Computed values

We ran r2SCAN meta-GGA on hexagonal Fe6ZnGe6 (No. 191) and found that its formation enthalpy is 0.05 eV/atom.